Q: What does r²SCAN give for Ti4C2O (space group No. 12)?
A: The magnetic moment per atom is 0.00 μ_B/atom.

Q: What does r²SCAN give for LiIr3 (space group No. 44)?
A: The K_0 is 267 GPa.

Q: What does r²SCAN give for ZrPtPb (space group No. 216)?
A: The e_33,max is 0.21 C/m2, the piezoelectric charge coefficient d_33 along the direction of its maximum is 1.6 pC/N, the g_33,max is 8.1 mV m/N, the largest shear component of the piezoelectric tensor d_ij is 2.8 pC/N, the hydrostatic piezoelectric coefficient d_h is 0.0 pC/N and the maximum thickness-extensional electromechanical coupling k_t² is 0.1 %.

Task: estimate the r²SCAN result for Al2TeSe2 (space group No. 9).
Answer: shear modulus 20 GPa and elastic modulus (E) 49 GPa

Task: estimate the r2SCAN+DMFT at 600 K with a fixed double counting result for Mn3Co4Si (space group No. 139).
Answer: magnetic-ion PDOS normalized to the total DOS at the poorer DMFT gap edge (0 when the gap is absent or determined by a wide band) 0.00 % and DMFT average long-lived local moment per Mn atom 3.21 μB

Task: estimate the the RPA on the bulk modulus (on r2SCAN's orbitals) result for HgSO4 (mercuric sulfate) (space group No. 216).
Answer: B_0 (RPA) 62 GPa

Q: What does r2SCAN+D4 give for LaAsP4 (space group P21/m)?
A: The shear modulus is 30 GPa and the elastic modulus (E) is 77 GPa.

Q: What does r²SCAN give for Cr5Al8 (space group No. 160)?
A: The magnetic moment per atom is 0.14 μ_B/atom.

Task: estimate the HSE06+D3 result for CdGa4As4S (space group R3m).
Answer: computed smallest direct gap 1.47 eV, ρ_calc 5.34 g/cm³ and decomposition energy ΔE_d (compound minus competing phases) 10 meV/atom

Q: What does r²SCAN give for ScMnGe2 (space group No. 55)?
A: The shear modulus is 69 GPa and the elastic modulus (E) is 163 GPa.

Task: estimate the r²SCAN result for Mn2CoAl (space group F-43m).
Answer: E_f -0.29 eV/atom

Task: estimate the vdW-DF-cx result for Bi2In2Te5 (space group No. 164).
Answer: cell volume per atom 31.9 Å³ per atom

Task: estimate the r²SCAN result for a (100)-oriented double perovskite LiLa2MoO6 surface.
Answer: surface energy 0.92 J/m^2

Task: estimate the r²SCAN result for a (100)-oriented TaTc surface (space group No. 221).
Answer: surface energy 3.39 J/m^2

Task: estimate the r²SCAN result for ZrFe4Ge2 (space group No. 58).
Answer: K_0 146 GPa

Task: estimate the r2SCAN+U result for Co7O2(AsO6)(AsO4) (space group No. 74).
Answer: K_0 163 GPa

Task: estimate the G0W0@r2SCAN result for CuCrO4 (copper chromate) (space group No. 63).
Answer: smallest same-spin direct gap from G0W0 on top of r²SCAN 2.11 eV, splitting between majority- and minority-spin conduction band minima in r²SCAN-based G0W0 0.00 eV, E_g (G0W0/r2SCAN) 2.01 eV and valence band edge spin splitting (G0W0 on r2SCAN) 0.00 eV

Task: estimate the r²SCAN result for a (100)-oriented KSrCeSbO6 surface (space group No. 216).
Answer: surface energy 1.21 J/m^2

Q: What does the RPA on a second structure type (on r2SCAN's orbitals) give for half-Heusler NbRhSn?
A: The RPA relative energy of the ZrBeSi-type structure is 111 meV/atom and the absolute energy difference with respect to the ZrBeSi-type polymorph in the random-phase approximation is 111 meV/atom.

Q: What does r2SCAN+rVV10 give for CuTaF6 (space group No. 132)?
A: The K_0 is 62 GPa.

Q: What does r²SCAN give for a (111)-oriented ScCoGe3 surface (space group No. 65) (NSP calculation)?
A: The workfunction is 4.25 eV.

Task: estimate the r2SCAN+DMFT at 600 K with a fixed double counting, paramagnetic result for full-Heusler Co2TiGe.
Answer: DMFT gap in the paramagnetic phase 0.0 eV, maximum root-mean-square z component of the instantaneous local moment in DMFT 1.54 μB and largest screened local moment along one axis from paramagnetic DMFT 0.44 μB

Task: estimate the r²SCAN result for a (130)-oriented CaCo5P3 surface (space group No. 63).
Answer: surface energy 1.73 J/m^2

Q: What does r²SCAN give for a (12-30)-oriented Sr3IrN3 surface (space group No. 176)?
A: The surface energy is 0.70 J/m^2.